Computed values

compound	space group	system	theory	mean radial displacement of the defect's first coordination shell (positive outward) [Å]	maximum displacement of a host atom from its unrelaxed position [Å]
In2GaSb3	P3m1	neutral In vacancy (site 1 of 2), 24-atom cell	r2SCAN meta-GGA	-0.337	0.396